DFT results

Compound	Space group	Functional	Remark	Result
ZrTi2Te6	P-31m, No. 162	rVV10	-	formation energy -0.70 eV atom⁻¹
Zn2Si2PAs3	C2, No. 5	r2SCAN	-	formation energy -0.31 eV atom⁻¹
NbOsSb	F-43m, No. 216	r2SCAN	-	formation energy -0.42 eV atom⁻¹
OsRuAs4	P2/m	PET-MAD-S 1.6 (machine-learned potential)	-	lowest zone-centre optic mode frequency (negative when imaginary) 131.2 1/cm; average κ_L at room temperature 24.81 W/mK; lattice thermal conductivity (κ_xx + κ_yy + κ_zz)/3 at room temperature with one isotope per element 25.95 W/mK
K4NiP2S8	P-1, No. 2	HSE06	-	average volume per atom 27.1 Å3/atom
W2CuNi	P4/mmm, No. 123	PBEsol	-	electronic DOS in a window of about ±0.2 eV centered on the Fermi energy 0.992 states/eV per atom; mean Fermi speed 3.383 10⁵ m/s; polycrystalline shear modulus in the Voigt-Reuss-Hill approximation 80.00 GPa; VRH-averaged elastic modulus E 218.0 GPa; C11 312.8 GPa; C12 263.8 GPa
Li2GeSSe2	Cmc2_1, No. 36	HSE06	-	computed lowest direct band-gap energy E_dir 2.980 eV
Hf2GaP	Cmcm, No. 63	r2SCAN	without LO-TO splitting	highest Γ-point phonon frequency 408 1/cm